First-principles data

the reaction HfI4(g) + SiH2Cl2(g) → Hf(SiHCl2)I3(g) + HI(g) was studied in ωB97X-D3(BJ), where its length of the newly formed H–I bond in the second product equals 1.61 Å and its H–I Mayer bond order in the second product (new bond) equals 0.99. Within r2SCAN, In diffusion along the coincidence interface of Cu(111) with Ru(0001) (matched at 13:12 surface cells, rotated by 16.1°, Ru strained by -2.7% and -2.7%) (remark: this method missed its lab check; an idealized interface) is found to have a solute segregation energy from the preferred site in bulk copper (negative for binding) of -0.32 eV.